Crystal  Space group  Case  Functional  Relaxation volume difference ΔΩ_rel (pair minus sum of isolated defects) [Å^3]  max. displacement of a matrix atom [Å]  Partial charge on molybdenum from Bader analysis [e]  Nearest Mo–Cu separation [Å]  Mo off-site displacement [Å]  Partial charge on oxygen from Bader analysis [e]
Cu  Fm-3m  Mo-O pair (Mo on Cu's site and interstitial O), separated by 4.12 Å, 1 host atom adjacent to both, 6 Cu around O, 108-site supercell  DFT (r2SCAN)  0.1  0.22  0.56  2.51  0.05  -1.15